DFT results

HfN (Fm-3m), Br trapped at a vacancy of N, Br next to 6 Hf and 12 N; DFT (r2SCAN); shortest Br-Hf interatomic distance 2.53 Å; shortest Br-N interatomic distance 3.20 Å; Br–vacancy distance (vacancy on the nearest ideal N site) 0.00 Å